We ran r²SCAN with spin–orbit coupling on hexagonal LiPd in P-6m2 (remark: not checked against measurements) and found that its G/A (ballistic) across (0001) is 0.255 ×10¹⁵ S/m², its G/A (ballistic) across (10-10) is 0.720 ×10¹⁵ S/m², its G/A (ballistic) across (11-20) is 0.765 ×10¹⁵ S/m², its G/A (ballistic) across (10-11) is 0.647 ×10¹⁵ S/m² and its ⟨G/A⟩ in the ballistic limit, averaged over all plane normals is 0.627 ×10¹⁵ S/m². We ran r²SCAN+rVV10 on a free-standing (100) slab of polar orthorhombic (Pca21) HfO<sub>2</sub> with 6 cation layers (polar axis along c, 1 NH<sub>3</sub> adsorbed on each surface per 25 Å² cell) (remark: not checked against measurements; sensitive to the arrangement of H) and found that its mean bond distance of NH<sub>3</sub> attached to 1 cation on the side with the lower vacuum level is 2.35 Å, its ⟨q<sub>Bader</sub>⟩ for NH<sub>3</sub> coordinated by 1 cation on the lower-E<sub>vac</sub> surface is 0.06 e, its avg. O bond length (O CN = 2, lower-E<sub>vac</sub> side) is 2.03 Å, its average Bader charge of O bonded to 2 cations at the surface with the lower vacuum level is -1.30 e, its avg. O bond length (O CN = 3, lower-E<sub>vac</sub> side) is 2.08 Å and its average Bader charge of O bonded to 3 cations at the surface with the lower vacuum level is -1.32 e. When an O atom (bonded to 3 Ga; to 3 Ga and 1 Zn without the defect; 2.95 Å from the defect) at an O vacancy holding two H (charge 0; as two H on metals; the missing O was bonded to 1 In and 2 Ga; nearest metals Ga at 2.1 Å, Ga at 2.4 Å, In at 2.5 Å, Ga at 2.9 Å and Ga at 3.3 Å) in amorphous In-Ga-Zn oxide (In:Ga:Zn = 1:4:1) is calculated with LAK on r²SCAN geometries (remark: such values missed their lab check; a learned potential made the glass), the C_Q(¹⁷O) is 3.80 MHz. We ran PBEsol + non-self-consistent spin-orbit coupling on rescaled r²SCAN geometries on a freestanding (0001) thin film (t = 1.73 nm) of hexagonal Os in P6<sub>3</sub>/mmc (8-layer slab at 300 K, current in the [11-20] direction) (remark: not checked against measurements) and found that its G<sub>ball</sub>/W (ΔE<sub>F</sub> = -0.2 eV) is 26.0 G₀/nm, its G<sub>ball</sub>/W (ΔE<sub>F</sub> = -0.1 eV) is 28.2 G₀/nm, its G<sub>ball</sub>/W (ΔE<sub>F</sub> = +0.1 eV) is 29.5 G₀/nm and its G<sub>ball</sub>/W (ΔE<sub>F</sub> = +0.2 eV) is 30.1 G₀/nm. When the gas-phase dissociative ionization e⁻ + TiCl(NH3) → TiCl + NH3⁺ + 2 e⁻ is calculated with CCSD(T)//ωB97X-D3(BJ) (remark: not checked against measurements; a ground state's spin is unsure), the thermochemical reaction threshold ΔE(0 K) is 11.22 eV. We ran DD-r²SCAN on Li<sub>Ga</sub> in monoclinic Ga<sub>2</sub>O<sub>3</sub> (4-coordinate Ga site, mean Ga–O bond length 1.84 Å, spin-only moments 2 μB (charge 0) and 1 μB (charge -1)) (remark: the host also self-traps holes; such values missed their lab check) and found that its photoluminescence linewidth at 0 K for recombination of a valence-band hole with the defect in charge state -1 is 0.56 eV. We ran rev-vdW-DF2 on the reaction CH2NH* → CH2* + NH* on Si-terminated NbSi2(10-12) (remark: this method missed its lab check; the surface itself rearranges) and found that its forward barrier E<sub>a</sub>,fwd, referenced to the adsorbed reactant is 0.91 eV and its transition-state energy relative to the gas-phase reactant is -1.01 eV. We ran LAK on r²SCAN geometries on a Ga atom (with a share of the trapped electrons; neighbours O at 1.87, 1.88 and 1.97 Å; nearest metal Ga at 2.47 Å; 1.71 Å from the defect) at an O vacancy (charge 0; the missing O was bonded to 3 Ga; nearest metals Ga at 1.4 Å, Ga at 1.7 Å, Ga at 2.1 Å, Ga at 3.5 Å and Ga at 3.5 Å) in amorphous In-Ga-Zn oxide (In:Ga:Zn = 1:3:2) (remark: such values missed their lab check; a learned potential made the glass; the sign means little, as η is near 1) and found that its C_Q (e²qQ/h) of ⁷¹Ga is -25.9 MHz and its EFG asymmetry parameter η is 0.93. When the abstraction reaction SiH<sub>3</sub>CH<sub>3</sub> + OH → SiH<sub>3</sub>CH<sub>2</sub> + H<sub>2</sub>O in the gas phase is calculated with PBE0-D3(BJ)//ωB97X-D3(BJ), the enthalpy of reaction at 298 K is -65.7 kJ/mol. We ran PBEsol on HSE06 geometries on Zr<sub>Si</sub> in beta-Si<sub>3</sub>N<sub>4</sub> in P6<sub>3</sub>/m (charge -1, spin 1/2, about Cs symmetry, nucleus: Si with 4 N at 1.73 to 1.74 Å, 4.59 Å from the atom with the most spin) (remark: the isotropic part lacks core polarization) and found that its isotropic HFCC of ²⁹Si is -61.3 MHz and its axial spin-dipolar term b of the ²⁹Si A-tensor (A∥ = a<sub>iso</sub> + 2b) is -2.94 MHz. When a nearest-neighbor Si<sub>In</sub>–V<sub>Ga</sub> pair in CuAu-I ordered In<sub>0.5</sub>Ga<sub>0.5</sub>As in P-4m2 (ordered alloy, lowest-energy configuration for each charge state) is calculated with DD-r²SCAN (remark: not checked against measurements), the lowest diagonal component of the elastic dipole tensor in its principal axes, for charge state -1 and a Fermi level at the valence band edge (positive if it swells the crystal) is -15.6 eV, the median eigenvalue of P<sub>ij</sub> for q = -1 and E<sub>F</sub> = E<sub>v</sub> (positive = lattice expansion) is -10.6 eV and the maximum eigenvalue of the elastic dipole tensor P<sub>ij</sub> for q = -1 and E<sub>F</sub> = E<sub>VBM</sub> (positive = expansive) is -7.6 eV. When polar orthorhombic HfO<sub>2</sub> (space group 29) with cation-site Ba at 3.12% and compensating O vacancies on 1.56% of the O sublattice (film orientation (001), +2% biaxial strain, Hf<sub>31</sub>BaO<sub>63</sub> simulation cell, one quasi-random structure) is calculated with r²SCAN+rVV10, the density ρ is 10.077 g/cm^3 and the effective polar-mode frequency is 279 cm-1.